DFT results

compound; space group; system; functional; adsorption energy of whole O2 in r2SCAN [eV]
Pd₄Au₃In intermetallic; I4/mmm; (114) slab; r²SCAN; -0.48